Simulation summary

bare p(2×2) buckled-dimer (100) surface of germanium modified by adding 12.5 bromine atoms per square nanometer, recoil ejection of GeBr2 from the surface, 3.29 eV center-of-mass recoil of GeBr2 along the outward normal, with its Ge atom 1.57 Å below the highest atom and 2 Ge-Ge bonds to the substrate, cell area 1.28 nm², T = 0 K, one trajectory
functional: r2SCAN molecular dynamics
vertical displacement of GeBr2 at 33.32 fs: 0.530 Å
vertical displacement of GeBr2 at 68.79 fs: 1.01 Å
vertical displacement of GeBr2 at 116.79 fs: 1.51 Å
vertical displacement of GeBr2 at 176.79 fs: 2.01 Å
vertical displacement of GeBr2 at 248.79 fs: 2.52 Å
vertical displacement of GeBr2 at 326.79 fs: 3.03 Å